First-principles data

Formula	Space group	System	Functional	Remark	Result
gas-phase reaction Nb(OtBu)5 + NH3 → Nb(NH2)(OtBu)4 + tBuOH	-	-	ωB97M(2)//PBE0-D3(BJ)	not checked against measurements	ΔH_298K for the reaction 43.6 kJ/mol
[AsO3(HO2)]²⁻ dianion in the aqueous phase	-	tetrahedral, singlet, ligand bound by 1 O, protonated at O; ligand, in any protonation state: peroxide	ωB97M-V/SMD//B3LYP-D4 with no outer waters	-	Wiberg bond order between arsenic and the coordinating oxygen of the ligand 0.54; minimum As=O Wiberg bond order 0.98; largest Wiberg index of the As–oxido bonds 1.05
aqueous scission of the silicon–oxygen bond in SiF3-OSi(OSiH3)3 (a molecular model for SiO2) by HF in the presence of H3O⁺	-	with 3 extra water molecules treated explicitly, 1 mol L⁻¹ preassembled etchant, via an associative pathway	ωB97M-V/C-PCM//B3LYP-D4	this method missed its lab check	Gibbs free energy of activation ΔG‡ at 25 °C for the greatest climb from the reactants or any previously reached minimum 67.0 kJ/mol; log10(k_Eyring/s⁻¹) per bond at 25 °C with 1 mol/L pre-associated etchant 1.1
adsorbed CHCHCCHCHC on W(110)	-	-	r2SCAN+rVV10//rev-vdW-DF2	the same calculation in rev-vdW-DF2 missed its lab check	energy of formation from CH4(g) and H2(g) 4.11 eV
(10-14) facet of NiCl2	-	ligand transfer Cl* + Zn(C2H5)2 → C2H5* + ZnCl(C2H5), which hands C2H5 to a top Ni atom (originally bonded to 5 Cl), periodic surface cell, 1.44 nm² in area	HSE06-D3(BJ)//r2SCAN+rVV10	not checked against measurements; its electronic state is in doubt	energy of the separated products relative to the separated reactants 1.36 eV; ΔE_rxn (separated reactants → adsorbed products, before desorption) 0.44 eV; energy change on desorption of the gaseous product 0.91 eV
monoclinic hafnium(IV) oxide	P21/c	Mo_Hf, spin magnetic moments of 2 and 3 μB in charge states 0 and -1, respectively	HISS	the host also self-traps holes; such barriers missed their lab check, and real ones can be far lower	hole capture barrier from Marcus theory (initial charge state -1) 1.47 eV
fluorinated hexagonal wurtzite (P6_3mc) ZnO(10-10) with 11.9 F/nm²	-	reaction Zn(NH3)* + 2 F* → Zn vacancy + ZnF2(NH3)(g) at a top Zn atom (originally bonded to 4 F and 1 O), periodic surface cell, 1.34 nm² in area	HSE06-D3(BJ)//r2SCAN+rVV10	not checked against measurements; the surface is metastable, as it has a lower form	etch product desorption energy 2.69 eV
O at an interstitial site in amorphous Ga-Zn oxide (Ga:Zn = 1:1 at. ratio)	-	charge -2, as an oxide ion, with O bonded to Zn at 1.96 Å, Zn at 2.03 Å, Zn at 2.05 Å, Ga at 2.17 Å	r²SCAN	a learned potential made the glass	harmonic wavenumber of the highest localised defect vibration (host immobilised) 548 cm-1; QTAIM charge of that O atom -1.29 e
scission of surface-bound CH2C(CH2)CO into surface-bound CH2CCH2 and CO on Ru(0001)	-	-	r2SCAN+rVV10//rev-vdW-DF2	the same calculation in rev-vdW-DF2 missed its lab check	E_a from the adsorbed reactant 0.48 eV
N_O defect in a-Ga-Zn-O (Ga/Zn = 5/1)	-	on a threefold-coordinated O site with Ga (1.84, 1.86 Å) and Zn (2.03 Å) neighbors in the pristine host	HSE06	a learned potential made the glass; not checked against measurements, and a related check on crystals missed; a single hole may be bound too weakly; one site in one model	effective correlation energy U 0.12 eV
bare TiN(100) surface	-	ordered monolayer of the carboxylic acid C5H10O2 (R-COOH → RCOO* + ½ H2, R = butyl), packing density 3.2 molecules/nm², 2 per supercell	rev-vdW-DF2	-	n(gauche) for the tail bonds 0 per cell; average number of bonds to the surface 2 per molecule; mean O_ads–Ti_surf bond length 2.08 angstrom
the aqueous conversion of [Y(NH3)(OH)(H2O)6]²⁺ (dodecahedral, singlet) to [Y(NH3)(OH)(H2O)4]²⁺ (octahedral, singlet)	-	balanced by liquid water	PBE0-D3(BJ)/SMD//B3LYP-D4 with no outer waters	not checked against measurements	ΔG° at 25 °C -3.3 kJ/mol
alpha-quartz SiO2	P3221	interstitial N, charge 0, spin 1/2, about C1 symmetry, nucleus: Si with 4 O at 1.61 Å, 4.23 Å from the atom with the most spin	HSE06	the isotropic part lacks core polarization	smallest-magnitude principal value of the ²⁹Si hyperfine tensor -0.32 MHz; median-magnitude eigenvalue of A(²⁹Si) -0.43 MHz; ²⁹Si A-tensor eigenvalue of greatest magnitude -0.95 MHz
interstitial Ir in amorphous TiN	-	inserted into the largest voids, then relaxed, average over sites	RPBE on r2SCAN geometries	not checked against measurements; a learned potential made the glass	insertion energy relative to bulk Ir 1.00 eV
gas-phase protolysis Rh(MeCp)(chd) + HCl → Rh(chd)Cl + MeCpH	-	MeCpH: 1-methylcyclopentadiene, chd: 1,3-cyclohexadiene	PW6B95-D3(BJ)//ωB97X-D3(BJ)	the same calculation in ωB97M-V missed its lab check on transition metals' reaction enthalpies	298 K reaction enthalpy 87.4 kJ/mol
amorphous InGaZnO4 with 6.9 OH per nm²	-	inhibitor layer of aniline (bound by aniline + OH* → C6H6N* + H2O), 1.16 nm² cell	rev-vdW-DF2//r2SCAN+rVV10	r2SCAN+rVV10 missed its lab check on layers' densities and losses; one patch of a glass that a learned potential made; sensitive to the site; the slab has a lower form	ΔE_rxn per added molecule, 0 → 0.9 nm⁻² -0.26 eV; ΔE_rxn per added molecule, 0.9 → 1.7 nm⁻² -0.03 eV; ΔE_rxn per added molecule, 1.7 → 2.6 nm⁻² -0.16 eV; ΔE_rxn per added molecule, 2.6 → 3.4 nm⁻² 0.08 eV; ΔE_rxn per added molecule, 3.4 → 4.3 nm⁻² 0.26 eV; ΔE_rxn per added molecule, 4.3 → 5.2 nm⁻² 0.76 eV